Computed values

formula, space group, case, functional, remark, result
InGa3PSb3, P3m1, -, DFT-r2SCAN, -, reflectance at 589 nm 38.77 %; refractive index at 589 nm 4.194; extinction coefficient at 589 nm 0.649; refractive index at 193 nm 0.989; extinction coefficient at 193 nm 2.385
MgPdAu6, I4/mmm, "-2.4% biaxial strain in the (001) plane, other dimensions held", DFT-PBEsol, -, reflectance at 589 nm 60.97 %; refractive index at 589 nm 1.922; extinction coefficient at 589 nm 3.341; refractive index at 193 nm 1.536; extinction coefficient at 193 nm 1.516
YCaSe2, "R-3m, #166", +3% isotropic strain within the (0001) plane, DFT-r2SCAN, -, reflectance at 589 nm 7.221 %; refractive index at 589 nm 1.238; extinction coefficient at 589 nm 0.573; refractive index at 193 nm 2.419; extinction coefficient at 193 nm 1.878
SbTeSe3, P21/m, at 3 GPa, r2SCAN+D4, doubtful: the cell's symmetry or starting geometry may have kept it from a lower structure, reflectance at 589 nm 43.19 %; refractive index at 589 nm 3.151; extinction coefficient at 589 nm 2.225; refractive index at 193 nm 1.155; extinction coefficient at 193 nm 1.784
Hg4Se3S, P-1, -, MVS, "doubtful: the cells may differ in a second way, such as a distortion that only some of them made, so their differences needn't come from the stated change", reflectance at 589 nm 24.18 %
Co2NbSi, "Fm-3m, #225", -, DFT-PBEsol, -, reflectance at 589 nm 53.55 %; extinction coefficient at 589 nm 2.631; refractive index at 193 nm 1.742; extinction coefficient at 193 nm 2.457
AlIr3, "I4/mcm, #140", under 15 GPa pressure, MS-PBEl, -, reflectance at 589 nm 56.75 %; refractive index at 589 nm 3.930; extinction coefficient at 589 nm 3.470; refractive index at 193 nm 1.621; extinction coefficient at 193 nm 2.008
HfPbO3, "R3c, #161", -, HSE06+BSE, -, reflectance at 589 nm 18.71 %; refractive index at 589 nm 2.524
Ga8N4As3Sb, "P3m1, #156", -, DFT-r2SCAN, -, reflectance at 589 nm 22.18 %; refractive index at 589 nm 2.741; extinction coefficient at 589 nm 0.307; refractive index at 193 nm 1.853; extinction coefficient at 193 nm 2.542
Ti6Bi2P, P-62m, -, revTPSS, -, reflectance at 589 nm 49.53 %; refractive index at 589 nm 2.818; extinction coefficient at 589 nm 2.785; refractive index at 193 nm 1.445; extinction coefficient at 193 nm 2.530
HfV2WO10, P4, -, DFT-PBEsol, doubtful: two programs disagree under PBEsol, reflectance at 589 nm 20.09 %; extinction coefficient at 193 nm 1.143
TiHf3S6Se2, R-3m, -, DFT-PBEsol, -, reflectance at 589 nm 45.30 %; refractive index at 589 nm 3.037; extinction coefficient at 589 nm 2.432; refractive index at 193 nm 1.933; extinction coefficient at 193 nm 1.754